DFT results

CsScC2S6 in R-3 / WC (remark: doubtful) / hole mass (harmonic mean over directions): 1.134 m_e
BaSrS2O6 in R-3 / r2SCAN+D4 / hole mass (harmonic mean over directions): 4.179 m_e
ScIn2YN4 in R3m / DFT (r2SCAN) / hole mass (harmonic mean over directions): 0.436 m_e
Ag2In2SSe3 in C2 / r2SCAN+rVV10 / hole mass (harmonic mean over directions): 0.225 m_e
NaGeNO in Pmmn / mTASK / hole mass (harmonic mean over directions): 0.687 m_e
Al5PAsSb3 in R3m / r2SCAN+rVV10 / hole mass (harmonic mean over directions): 0.249 m_e
MgCdZnTe3 in R3m / AM05 / hole mass (harmonic mean over directions): 0.247 m_e
InAl3SbAs3 in P3m1 / DFT (r2SCAN) / hole mass (harmonic mean over directions): 0.249 m_e
Co2Ir2Sb4TeSe3 in P1 / optB88-vdW+U (remark: doubtful) / hole mass (harmonic mean over directions): 0.274 m_e
Bi4S3OCl4 in P3m1 / DFT-PBEsol / hole mass (harmonic mean over directions): 0.698 m_e
Cd5S3Te2 in Imm2 / BEEF-vdW (remark: doubtful: the gap is so narrow that the bands may be inverted) / hole mass (harmonic mean over directions): 0.467 m_e
K2MgZnF6 in Fm-3m / MS0 (remark: doubtful) / hole mass (harmonic mean over directions): 4.701 m_e
CaPbF6 in R-3 / r2SCAN+D3(BJ) (remark: doubtful) / hole mass (harmonic mean over directions): 8.634 m_e
SrCaLi2HfSe5 in Cm / DFT (r2SCAN) / hole mass (harmonic mean over directions): 0.475 m_e / highest zone-centre vibration of the computed cell: 417.9 cm⁻¹ / energy of mixing from Sr2Li2HfSe5 and Ca2Li2HfSe5 in the C2/m structure: -0.010 meV/atom
BiGaO3 in Cm / DFT (r2SCAN) / hole mass (harmonic mean over directions): 0.976 m_e
CsKAuP in P21/m / DFT (r2SCAN) (remark: doubtful) / hole mass (harmonic mean over directions): 2.235 m_e